Compound; Space group; Method; E_f [eV atom⁻¹]
NaFeCl4; P212121; r2SCAN+rVV10; -1.5
Pd2PbBi; P-6m2; r²SCAN; -0.3